r2SCAN+rVV10 predicts that WHfS4 in C2/m has a volume of 20 A^3/atom.
PET-OMat-S (machine-learned potential) gives SrAu2SiTe3Se in P1 a volume of 32 A^3/atom.